Lu2In2GaN5 [R-3m] was studied in GGA-PBEsol, where its elastic Debye temperature equals 417.8 K.

Within GGA-PBEsol, PtRuW₂ [No. 139] is found to have an elastic Debye temperature of 417.6 K.